Simulation summary

- Bi3SbS2TeSe3 in Cm: optB88-vdW alloy formation enthalpy from the Cm parent compounds Bi$_3$SbS$_2$Te$_4$ and Bi$_3$SbS$_2$Se$_4$ -17.88 meV atom⁻¹